Simulation summary

[AsO2(HPO4)(OH)]²⁻ in aqueous solution, tetrahedral, singlet, ligand bound by 1 phosphoryl O, protonated at phosphoryl O; ligand, in any protonation state: phosphate
functional: B3LYP-D4/C-PCM with no outer waters
computed As–O(P=O) bond length: 1.814 Å
shortest As=O bond length: 1.646 Å
d_max(As=O): 1.668 Å
As–OH bond length: 1.772 Å